Zr₂InB₂ (P6̄m2, no. 187); r2SCAN; shear modulus: 104.8 GPa; Young modulus: 253 GPa
brezinaite (Cr3S4) (C2/m); r2SCAN; shear modulus: 44 GPa; Young modulus: 110 GPa
NaHg₄SbTe₃ (P4̄3m, no. 215); r²SCAN+rVV10; shear modulus: 16 GPa; Young modulus: 41 GPa
Ra₂Sb (I4/mmm, no. 139); r²SCAN+rVV10; shear modulus: 14 GPa; Young modulus: 34 GPa
Ti₃Zn₂N (P4₁32, no. 213); r2SCAN; shear modulus: 106 GPa; Young modulus: 260 GPa
Ag3Cl2F (I4/mmm); r2SCAN; shear modulus: 5 GPa; Young modulus: 13 GPa
CaY₂OTe₃ (Imm2, no. 44); r²SCAN+rVV10; shear modulus: 12 GPa; Young modulus: 34 GPa
monoclinic Sr₂MnMoO₆; r2SCAN; shear modulus: 62 GPa; Young modulus: 161 GPa
CuCdO₂ (I4/mcm, no. 140); r²SCAN+U; shear modulus: 34 GPa; Young modulus: 93 GPa
Y₂MnFeO₆ (P2₁/c, no. 14); r2SCAN; shear modulus: 83 GPa; Young modulus: 218 GPa
Fe₄GeP₃ (Pm, no. 6); r2SCAN; shear modulus: 119 GPa; Young modulus: 284 GPa
CoRhPd2 (P-6m2); r2SCAN; shear modulus: 76 GPa; Young modulus: 202 GPa
SrB₂O₃(OH)₂ (Cm, no. 8); r²SCAN+rVV10; shear modulus: 52 GPa; Young modulus: 133 GPa
Ni₁₂Ga₇GeAs₄ (P1, no. 1); r2SCAN; shear modulus: 59 GPa; Young modulus: 156 GPa
hexagonal-diamond Ge (P63/mmc); r2SCAN; shear modulus: 55 GPa; Young modulus: 132 GPa [measured: Ge (Fd-3m): shear modulus = 53.82 GPa (298 K, quasi-isotropic), Young's modulus = 132 GPa]
Pa₂CuC₂ (I4/mmm, no. 139); r2SCAN; shear modulus: 77 GPa; Young modulus: 199 GPa
Pt₂MnIn (I4/mmm, no. 139); r2SCAN; shear modulus: 68 GPa; Young modulus: 179 GPa
calcite-type AlBO3 (R-3c); r2SCAN; shear modulus: 153 GPa; Young modulus: 375 GPa
W₄Fe₄Si₃As (P4̄3m, no. 215); r2SCAN; shear modulus: 126 GPa; Young modulus: 323 GPa
Na₂NiBr₄ (Pbam, no. 55); r2SCAN; shear modulus: 12 GPa; Young modulus: 32 GPa
Fe3ReO8 (P1); r2SCAN; shear modulus: 11 GPa; Young modulus: 28 GPa
CsZr₃F₁₃ (P3̄m1, no. 164); r²SCAN+rVV10; shear modulus: 25 GPa; Young modulus: 64.2 GPa
Cu3FeO6 (Ia-3); r²SCAN+U; shear modulus: 52 GPa; Young modulus: 143 GPa
Tl₄SnS₃ (P2₁/c, no. 14); r²SCAN+rVV10; shear modulus: 7 GPa; Young modulus: 18 GPa
Rb₂ScInF₆ (Fm3̄m, no. 225); r2SCAN; shear modulus: 6 GPa; Young modulus: 17 GPa
TcMn₂Os (P4/mmm, no. 123); r2SCAN; shear modulus: 91 GPa; Young modulus: 239 GPa
Pa2AlC2 (I4/mmm); PBEsol; shear modulus: 94 GPa; Young modulus: 236 GPa
Pd6BiSe2 (I4mm); r2SCAN; shear modulus: 16 GPa; Young modulus: 45 GPa
Ti₃MnFe₄Co₄Si₄ (Fm3̄m, no. 225); r2SCAN; shear modulus: 104 GPa; Young modulus: 273 GPa
NaTlBr4 (P212121); r²SCAN+rVV10; shear modulus: 6 GPa; Young modulus: 17 GPa
K3OsTa2O6(BO3)2 (Ima2); r2SCAN; shear modulus: 67 GPa; Young modulus: 177 GPa
V₆BiP (F4₁32, no. 210); r2SCAN; shear modulus: 97 GPa; Young modulus: 248 GPa